Simulation summary

* a-SiO₂ (4.1 OH/nm²), C atom (in C4H11OSi; bonded to 3 H and C) of the adsorbed product of the step O-H* + SiMe3(OEt) → O-SiMe2(OEt)* + CH4, adsorbed at an areal density of 0.69/nm²: PBEsol ΔSCF on r²SCAN+rVV10 geometries (remark: its lab check passed, but had no case like this; one small patch, and a learned potential made the glass; the surface is metastable, as it has a lower form; the product may have lower forms) C 1s core ionization energy (relative to the vacuum level of the surface with no adsorbate, calibrated using one experimental peak) 290.39 eV
* pristine Pd(111), C atom (in C2H6N; bonded to 3 H and N; one of 2 alike) of the adsorbed product of the step SiMe3(NMe2) → SiMe3* + NMe2*, adsorbed at an areal density of 0.95/nm²: PBEsol ΔSCF on r²SCAN+rVV10 geometries (remark: its lab check passed, but had no case like this; the product may have lower forms) C 1s core-level binding energy relative to E_F (calibrated against one experimental peak) 284.81 eV
* gaseous bis(acetylacetonato)nickel (Ni(acac)2), C atom (bonded to O and 2 C; one of 4 alike), free molecule: PBEsol ΔSCF on r²SCAN+rVV10 geometries (remark: its lab check passed, but lacked some of these elements) C 1s core ionization energy (vacuum-level reference, calibrated using one measured peak) 291.84 eV, C 1s binding energy shift relative to C bonded to 4 H in gas-phase CH₄ 1.00 eV
* gaseous hexafluoroethane (C2F6), C atom (bonded to 3 F and C; one of 2 alike), free molecule: r²SCAN ΔSCF on r²SCAN+rVV10 geometries C 1s core ionization energy (vacuum-level reference, calibrated using one measured peak) 299.67 eV, C 1s binding energy shift relative to C bonded to 4 H in gas-phase CH₄ 8.83 eV, C 1s binding-energy shift excluding final-state relaxation, relative to C coordinated to 4 H in gaseous CH₄ 8.67 eV, final-state contribution to the C 1s core-level shift relative to C bonded to 4 H in gas-phase CH₄ 0.16 eV
* pristine Mo(110), C atom (bonded to H, 2 C and Hf; one of 10 alike) of intact adsorbed HfCp2Cl2, adsorbed at an areal density of 0.89/nm²: PBEsol ΔSCF on r²SCAN+rVV10 geometries (remark: its lab check passed, but had no case like this; at best metastable, as a reacted form is lower; a charge-transfer final state, so the main line may lie higher) C 1s core-level binding energy relative to E_F (calibrated against one experimental peak) 285.15 eV
* pristine Ru(0001), C atom (in C5O5W; bonded to O and W; one of 3 alike) of reacted W(CO)6 (split into C5O5W (on Ru) and CO (on Ru)), adsorbed at an areal density of 0.99/nm²: PBEsol ΔSCF on r²SCAN+rVV10 geometries (remark: its lab check passed, but had no case like this; other products may be lower) C 1s core-level binding energy relative to E_F (calibrated against one experimental peak) 285.73 eV
* hydroxylated α-Al2O3(0001), with 15.3 bridging OH per nm², C atom (bonded to 3 H and C; one of 4 alike) of intact adsorbed Zr(NEtMe)4, coverage 0.73 per nm²: HSE06 ΔSCF on r²SCAN+rVV10 geometries (remark: its lab check passed, but had no case like this) C 1s core ionization energy (relative to the vacuum level of the surface with no adsorbate, calibrated using one experimental peak) 289.02 eV
* pristine am-InGaZnO₄ surface, C atom (in C4H10Al; bonded to 2 H, C and Al; C-C 1.54 Å, C-Al 1.99 Å) of reacted AlEt3 (split into C4H10Al (on O) and C2H5 (on Ga)), adsorbed at an areal density of 0.86/nm²: r²SCAN ΔSCF on r²SCAN+rVV10 geometries (remark: its lab check passed, but had no case like this; one small patch, and a learned potential made the glass; other products may be lower) C 1s core ionization energy (relative to the vacuum level of the surface with no adsorbate, calibrated using one experimental peak) 288.92 eV
* bare Pnma-NiSi(010) (shortest cell edge along b), C atom (in CH3; bonded to 3 H, and to Si of the surface) of reacted AlMeCl2 (split into AlCl2 (on Ni and Si) and CH3 (on Si)), adsorbed at an areal density of 0.89/nm²: RPBE ΔSCF on r²SCAN+rVV10 geometries (remark: its lab check passed, but had no case like this; the thin slab distorts; the surface is metastable, as it has a lower form; other products may be lower) C 1s core-level binding energy relative to E_F (calibrated against one experimental peak) 283.27 eV
* bare Rh(111), C atom (bonded to 2 H, O and C; one of 4 alike) of intact adsorbed Si(OEt)4, coverage 1.01 per nm²: PBEsol ΔSCF on r²SCAN+rVV10 geometries (remark: its lab check passed, but had no case like this; the hole is probably overscreened in this small cell) C 1s core-level binding energy relative to E_F (calibrated against one experimental peak) 286.52 eV
* gaseous methoxo(methyl)bis(methylcyclopentadienyl)hafnium (Hf(MeCp)2Me(OMe)), C atom (bonded to 3 H and Hf), isolated molecule: HSE06 ΔSCF on r²SCAN+rVV10 geometries (remark: its lab check passed, but lacked some of these elements) C 1s core ionization energy (vacuum-level reference, calibrated using one measured peak) 288.21 eV, C 1s binding energy shift relative to C bonded to 4 H in gas-phase CH₄ -2.63 eV
* adsorbate-free CoSi₂(111) cut to expose an intact Si-Co-Si sandwich layer, C atom (bonded to 2 O and C, and to Si of the surface) of intact adsorbed CF3COOH, adsorbed at an areal density of 0.91/nm²: RPBE ΔSCF on r²SCAN+rVV10 geometries (remark: its lab check passed, but had no case like this; at best metastable, as a reacted form is lower) C 1s core-level binding energy relative to E_F (calibrated against one experimental peak) 287.11 eV
* bare C54-TiSi2(001), C atom (bonded to 3 H and C; 2.5 Å above the adsorbate-free surface's top heavy atom) of intact adsorbed acetone, coverage 0.64 per nm²: r²SCAN ΔSCF on r²SCAN+rVV10 geometries (remark: its lab check passed, but had no case like this; the thin slab distorts; the surface is metastable, as it has a lower form) C 1s core-level binding energy relative to E_F (calibrated against one experimental peak) 285.28 eV
* Si(100)-(2×1):H with H–Si–Si–H dimers, C atom (in C2H4O2; bonded to 2 O and C, and to Si of the surface) of reacted acetic acid (inserted into a surface Si-Si bond), adsorbed at an areal density of 0.85/nm²: PBEsol ΔSCF on r²SCAN+rVV10 geometries (remark: other products may be lower) C 1s core ionization energy (relative to the vacuum level of the surface with no adsorbate, calibrated using one experimental peak) 292.00 eV
* bare W(110), C atom (in C6H15O3Si; bonded to 2 H, O and C; C-O 1.44 Å, C-C 1.51 Å; one of 2 alike) of reacted Si(OEt)4 (split into C6H15O3Si (on W) and C2H5O (on W)), coverage 0.88 per nm²: r²SCAN ΔSCF on r²SCAN+rVV10 geometries (remark: its lab check passed, but had no case like this; other products may be lower) C 1s core-level binding energy relative to E_F (calibrated against one experimental peak) 286.29 eV
* Ir(111) with a quarter monolayer of O adsorbed at fcc hollows in a (2×2) pattern, C atom (bonded to 3 H and N; one of 8 alike) of intact adsorbed Sn(NMe2)4, adsorbed at an areal density of 0.98/nm²: RPBE ΔSCF on r²SCAN+rVV10 geometries (remark: its lab check passed, but had no case like this; partly dissociated, with a bond stretched by over 18%) C 1s core-level binding energy relative to E_F (calibrated against one experimental peak) 284.32 eV